With DFT (r2SCAN), we obtain for Cu4Ba2SrCaBi4 (space group C2/m) an average nearest-neighbor distance at the 7-coordinate Cu site of 3.123 Å.